Calculations on a missing C atom complexed with a Ga substitutional on Si in 4H-SiC (4H polytype, charge 0, spin 1/2, on the hexagonal site of Si and the quasi-cubic site of C, about Cs symmetry, nucleus: C with 4 Si at 1.87 to 1.89 Å, 1.87 Å from the atom with the most spin, mean of 2 alike) with DFT-HSE06 yield an isotropic ¹³C hyperfine coupling a of 26.9 MHz, an axial ¹³C hyperfine coupling b (A∥ = a + 2b) of 3.53 MHz, a net spin on the atom (in its Voronoi cell) of 0.041 electrons, a net s spin on the atom (in its PAW sphere) of 0.004 electrons and a net p spin on the atom (in its PAW sphere) of 0.016 electrons.
With r2SCAN on HSE06 geometries, we obtain for B on C's site next to Ge on C's site in C in Fd-3m (charge 0, spin 1/2, about C3v symmetry, nucleus: C with 4 C at 1.53 to 1.55 Å, 2.29 Å from the atom with the most spin, mean of 3 alike) (remark: in a test radical the isotropic part was over 25% off the all-electron value) an isotropic ¹³C hyperfine coupling a of 27.3 MHz and an axial ¹³C hyperfine coupling b (A∥ = a + 2b) of 5.91 MHz.
Calculations on a C substitutional on O complexed with a Be substitutional on Ga in monoclinic Ga₂O₃ (charge 0, spin 1/2, on the Ga site with 4 O at a mean 1.84 Å and the O site with 3 Ga at a mean 1.87 Å, about C1 symmetry, nucleus: C with 1 O at 1.47 Å and 2 Ga at 1.96 to 1.99 Å, part of the defect and with the most spin) with DFT-HSE06 (remark: this charge is never the stable one) yield an isotropic ¹³C hyperfine coupling a of 114 MHz, an axial ¹³C hyperfine coupling b (A∥ = a + 2b) of 70.7 MHz, a net spin on the atom (in its Voronoi cell) of 0.721 electrons, a net s spin on the atom (in its PAW sphere) of 0.029 electrons and a net p spin on the atom (in its PAW sphere) of 0.381 electrons.